DFT results

## amorphous In-Ga oxide (In:Ga = 2:1), O atom (neighbours Ga at 1.90 Å (which has 5 O), Ga at 1.99 Å (4 O), In at 2.13 Å (6 O), In at 2.43 Å (6 O); 2.79 Å from the defect) at an O vacancy (charge +2; the missing O was bonded to 1 In and 2 Ga; nearest metals Ga at 2.3 Å, Ga at 2.4 Å, In at 2.4 Å, Ga at 3.1 Å and Ga at 3.1 Å), 1 eV broadening, energy scale calibrated to ZnO's measured peak
LAK with a full core hole on r²SCAN geometries results
remark: not checked against measurements; a learned potential made the glass; the structure isn't a minimum in HSE06; includes a lasting rearrangement of the glass
O K-edge absorption cross section at the 1st of 4 peaks: 0.71 Mb
σ_peak (O K-edge, 2nd of 4 peaks): 0.81 Mb
σ_peak (O K-edge XAS, peak 3 of 4): 0.83 Mb
oxygen K-edge X-ray absorption cross section at peak 4 of 4: 0.41 Mb

## melt-quenched amorphous InGaZnO4 (quench rate 270 K/ps), O atom (neighbours Zn at 1.98 Å (which has 4 O), Zn at 2.11 Å (3 O), In at 2.13 Å (6 O), In at 2.16 Å (5 O); 2.82 Å from the defect) at an O vacancy (charge 0; the missing O was bonded to 2 In and 1 Zn; nearest metals Zn at 1.7 Å, In at 1.8 Å, In at 2.3 Å, Ga at 3.2 Å and Ga at 3.2 Å), 1 eV smearing, energy calibration from the experimental ZnO peak position
r²SCAN with a full core hole results
remark: not checked against measurements; a learned potential made the glass
O K-edge absorption cross section at the 1st of 3 peaks: 0.88 Mb
σ_peak (O K-edge, 2nd of 3 peaks): 0.69 Mb
σ_peak (O K-edge XAS, peak 3 of 3): 0.91 Mb

## non-crystalline In–Ga–Zn oxide with [In]:[Ga]:[Zn] = 1:4:1, O atom (neighbours Zn at 1.93 Å (which has 5 O), Zn at 1.95 Å (4 O), Ga at 2.05 Å (5 O), In at 2.47 Å (4 O); 3.47 Å from the defect) at an O vacancy (charge 0; the missing O was bonded to 1 In, 1 Ga and 1 Zn; nearest metals Ga at 1.5 Å, In at 1.8 Å, Zn at 2.5 Å, Ga at 3.3 Å and Ga at 3.5 Å), 1 eV smearing, energy calibration from the experimental ZnO peak position
r²SCAN with half a core hole results
remark: not checked against measurements; a learned potential made the glass
O K-edge absorption cross section at the 1st of 3 peaks: 1.17 Mb
σ_peak (O K-edge, 2nd of 3 peaks): 1.01 Mb
σ_peak (O K-edge XAS, peak 3 of 3): 0.48 Mb

## amorphous oxide of Ga and Zn in the atomic ratio 1:1, O atom (neighbours Ga at 1.93 Å (which has 4 O), Ga at 1.94 Å (4 O), Ga at 1.97 Å (4 O), Zn at 2.20 Å (4 O); 1.89 Å from the defect) at an O vacancy (charge +2; the missing O was bonded to 2 Ga and 1 Zn; nearest metals Ga at 1.7 Å, Ga at 2.0 Å, Zn at 2.3 Å, Ga at 2.6 Å and Ga at 2.7 Å), 1 eV smearing, energy calibration from the experimental ZnO peak position
r²SCAN with a full core hole results
remark: not checked against measurements; a learned potential made the glass
O K-edge absorption cross section at the 1st of 3 peaks: 1.36 Mb
σ_peak (O K-edge, 2nd of 3 peaks): 1.14 Mb
σ_peak (O K-edge XAS, peak 3 of 3): 0.50 Mb